{"formula": "gas-phase dissociative ionization e⁻ + Ru(chd)(CO) → Ru(chd) + CO⁺ + 2 e⁻", "case": "chd: 1,3-cyclohexadiene", "xc": "r2SCAN-D4//ωB97X-D3(BJ)", "remark": "not checked against measurements", "thermochemical threshold energy at 0 K [eV]": 16.52}
{"formula": "dissociative electron ionisation of an isolated ZnFBr molecule giving neutral ZnBr, F⁺ and 2 outgoing electrons", "xc": "B2GP-PLYP-D3(BJ)//ωB97X-D3(BJ)", "remark": "not checked against measurements", "thermochemical threshold energy at 0 K [eV]": 22.45}
{"formula": "the gas-phase dissociative electron attachment e⁻ + (SiMeCl2)2 → CH3SiCl2SiCl2⁻ + CH3", "case": "parent molecule: 1,1,2,2-tetrachloro-1,2-dimethyldisilane", "xc": "CCSD(T)//ωB97X-D3(BJ)", "remark": "not checked against measurements", "thermochemical threshold energy at 0 K [eV]": 0.96}
{"formula": "the gas-phase dissociative electron attachment e⁻ + WO2Cl → WO2⁻ + Cl", "xc": "ωB97M-V//ωB97X-D3(BJ)", "remark": "not checked against measurements", "thermochemical threshold energy at 0 K [eV]": 2.67}
{"formula": "gas-phase dissociative ionization e⁻ + SiMeCl3 → SiMeCl2 + Cl⁺ + 2 e⁻", "xc": "ωB97M-V//ωB97X-D3(BJ)", "remark": "not checked against measurements", "thermochemical threshold energy at 0 K [eV]": 17.87}
{"formula": "gas-phase dissociative ionization e⁻ + AlCl(OMe) → AlCl + OCH3⁺ (rearranged) + 2 e⁻", "xc": "PBE0-D3(BJ)//ωB97X-D3(BJ)", "remark": "not checked against measurements", "thermochemical threshold energy at 0 K [eV]": 10.11}
{"formula": "the gas-phase dissociative ionization e⁻ + S(O)H2 → H2S + O⁺ + 2 e⁻", "xc": "r2SCAN-D4//ωB97X-D3(BJ)", "remark": "not checked against measurements", "thermochemical threshold energy at 0 K [eV]": 16.60}
{"formula": "ReO2⁺ formation from gas-phase ReO2Cl (e⁻ + ReO2Cl → ReO2⁺ + Cl + 2e⁻)", "xc": "CCSD(T)//ωB97X-D3(BJ)", "remark": "not checked against measurements; some of this molecule's thresholds have a large triples correction; a ground state's spin is unsure", "thermochemical threshold energy at 0 K [eV]": 13.95}
{"formula": "gas-phase dissociative ionization e⁻ + TeMe(SH) → TeMe + SH⁺ + 2 e⁻", "xc": "r2SCAN-D4//ωB97X-D3(BJ)", "remark": "not checked against measurements", "thermochemical threshold energy at 0 K [eV]": 12.55}
{"formula": "the gas-phase dissociative ionization e⁻ + Fe(dmbd) → Fe⁺ + dmbd + 2 e⁻", "case": "dmbd: 2,3-dimethylbutadiene", "xc": "ωB97M-V//ωB97X-D3(BJ)", "remark": "not checked against measurements; a ground state's spin is unsure", "thermochemical threshold energy at 0 K [eV]": 8.73}
{"formula": "electron attachment to an isolated PH2(SiH3) molecule with dissociation into neutral PH2 and the SiH3⁻ anion", "xc": "ωB97M-V//ωB97X-D3(BJ)", "remark": "not checked against measurements", "thermochemical threshold energy at 0 K [eV]": 1.61}
{"formula": "the gas-phase dissociative ionization e⁻ + ZrCl3(OAc) → ZrCl2(OAc) + Cl⁺ + 2 e⁻", "xc": "B2GP-PLYP-D3(BJ)//ωB97X-D3(BJ)", "remark": "not checked against measurements", "thermochemical threshold energy at 0 K [eV]": 17.66}
{"formula": "the gas-phase dissociative electron attachment e⁻ + MoOCl(NH2) → MoOCl + NH2⁻", "xc": "PBE0-D3(BJ)//ωB97X-D3(BJ)", "remark": "not checked against measurements; a ground state's spin is unsure", "thermochemical threshold energy at 0 K [eV]": 3.11}
{"formula": "the gas-phase ion-pair formation e⁻ + CF2ClBr → CF2Br⁺ + Cl⁻ + e⁻", "xc": "CCSD(T)//ωB97X-D3(BJ)", "remark": "not checked against measurements", "thermochemical threshold energy at 0 K [eV]": 8.25}
{"formula": "gas-phase ion-pair formation e⁻ + SiCl3(acac) → SiCl2(acac)⁺ + Cl⁻ + e⁻", "case": "acac: acetylacetonato", "xc": "B2GP-PLYP-D3(BJ)//ωB97X-D3(BJ)", "remark": "not checked against measurements", "thermochemical threshold energy at 0 K [eV]": 5.34}
{"formula": "the gas-phase dissociative ionization e⁻ + GeFI3 → GeI3 + F⁺ + 2 e⁻", "xc": "CCSD(T)//ωB97X-D3(BJ)", "remark": "not checked against measurements", "thermochemical threshold energy at 0 K [eV]": 22.18}